Simulation summary

Q: What does r²SCAN shifted to the HSE06 gap give for triclinic LaTaO3(TeO3) in P-1?
A: The refractive index at long wavelengths is 2.06, the electronic permittivity is 4.24, the refractive index at 589 nm is 2.11, the birefringence at long wavelengths is 0.059, the birefringence at 589 nm is 0.066 and the Abbe number is 33.

Q: What does r²SCAN+rVV10 give for monoclinic NH4SCN in P21/c?
A: The electrons per atom (filled shells, S 3p) is 4.4 and the band centre from the valence band top (filled shells, S 3p) is -1.83 eV.

Task: estimate the r²SCAN+rVV10 result for monoclinic KPdP in P21/c.
Answer: formation energy -0.56 eV per atom

Task: estimate the r2SCAN result for tetragonal Mg2IrAg in P4/mmm.
Answer: states at Fermi level with spin-orbit coupling 0.30 per eV per atom

Q: What does r2SCAN give for tetragonal SrCaAg in I4mm?
A: The mean interband ε2 from 800 to 2500 nm is 21.

Q: What does r2SCAN give for orthorhombic RbSmMo2O8 in Pbcn?
A: The electron mass (along c) is 2.2 m_e and the electron mass (along a) is 2.3 m_e.

Q: What does HSE06 give for rhombohedral Sc7PBr12 in R-3?
A: The calculated band gap is 0.30 eV.

Task: estimate the r²SCAN+rVV10 result for rhombohedral K4NaCl5 in R-3m.
Answer: mean electron effective mass 0.45 electron masses